Formula, Symmetry, System, Method, Result
monoclinic ordered Hg0.2Zn0.8S0.6Te0.4, Cm, "neutral S vacancy (site 2 of 3), 30-atom cell, chemical potentials of the pure elements", PBEsol, E_f 3.45 eV
BaRhPtIn2, P4/nmm, "(100) surface, 4.6 Å film", r2SCAN, D(E) averaged from about 0.2 eV below to about 0.2 eV above E_F 0.511 states/eV per atom
(11-20)-oriented rhombohedral CoNiAl6 surface, R3m, 6.9 Å thin film, BEEF-vdW, calculated band gap 0.00 eV
ordered Hf0.6Ti0.4Se1.6Te0.4, -, "Cl-on-Se substitution (site 1 of 8) in a sheet, 1 out of 16", r2SCAN, unit-cell parameter a 3.740 Å; unit cell dimension b 16.25 Å; height difference Δz between the highest and lowest atoms 3.442 Å; avg. dopant–NN distance (3 neighbors) 2.613 Å; relative variation of the area per atom -0.047 %